Computed values

## In5Ti2(100) surface in P4/mbm, 14.9 Å thick film
DFT (PBEsol) results
workfunction: 3.9 eV

## CoIrTa(10-10) surface in P63/mmc, 3.7 Å thick film
N12 results
workfunction: 3.8 eV

## Hf2NbC3 in I4/mmm, (001) surface, 20.4 Å film
DFT-LDA results
workfunction: 3.9 eV

## V4Cr in R-3m, (10-11) surface, 10.3 Å film
r²SCAN+rVV10 results
workfunction: 3.8 eV

## ordered Hf0.8Zr0.2S0.2Te1.8, neutral vacancy on the tellurium sublattice (VTe) (site 7 of 9) in a sheet, calculated in a cell of 30 atoms
DFT (PBEsol) results
remark: doubtful
workfunction: 4.7 eV

## Sn4Al(001) surface in Ccce, 6.6 Å thick film
EV93 results
workfunction: 3.7 eV

## Pt2Ta(001) surface in I4/mmm, 8.4 Å thick film
HSE06 hybrid DFT results
workfunction: 5.5 eV

## NiCoIr2(100) surface in I-4m2, 3.6 Å thick film
HSEsol results
remark: doubtful
workfunction: 5.1 eV

## IrTiHf2O8, (010) slab, approximately 10 Å in thickness, {110}-oriented in the parent tetragonal frame, sulfur in place of the outermost oxygen
TM results
workfunction: 5.7 eV

## RuV8(101) surface in I4/mmm, 8.4 Å thick film
HSE06 hybrid DFT results
workfunction: 3.8 eV

## Ni6Pd2Fe(010) surface in C2/m, 3.6 Å thick film
HSE03 results
remark: doubtful
workfunction: 4.5 eV

## AgNiPt2, (11-20) slab, roughly 8 Å in thickness, outermost Ag sites occupied by Zn
r2SCAN meta-GGA results
remark: doubtful
workfunction: 4.7 eV

## NiPt4V5(101) surface in P4/mmm, 5.3 Å thick film
r2SCAN meta-GGA results
workfunction: 4.6 eV

## Cu5CoTi6(010) surface in Cmm2, 12.9 Å thick film
DFT (PBEsol) results
workfunction: 4.3 eV

## Y6PdCu5 in Cmmm, (010) surface, 21.8 Å film
BEEF-vdW results
workfunction: 3.4 eV

## InTi2N(11-20) surface in P63/mmc, 7.6 Å thick film
DFT-LDA results
workfunction: 3.4 eV